DFT results

Formula, System, Theory, Remark, "Base-10 logarithm of the per-site net rate in s⁻¹ at 150 °C, assuming no competing reactions", "Base-10 logarithm of the per-site net rate in s⁻¹ at 250 °C, assuming no competing reactions", "Base-10 logarithm of the per-site net rate in s⁻¹ at 350 °C, assuming no competing reactions"
OH-terminated amorphous HfO2 (6.7 OH nm⁻²), "reaction [C4H9S]* + Hf(NO3)4 → NO3* + [C4H9S]Hf(NO3)3 at a full inhibitor layer of butanethiol (bound by BuSH + OH* → C4H9S* + H2O; 3.3 per nm²), less one molecule per cell,, at a gas pressure of 10 Pa, in a 1.19 nm² simulation cell", transition-state theory on ωB97M-V//r2SCAN+rVV10, not checked against measurements; no saddle was found; one patch of a glass that a learned potential made; the products lie above the transition state; with estimated vibrations, -11.4, -5.3, -2.5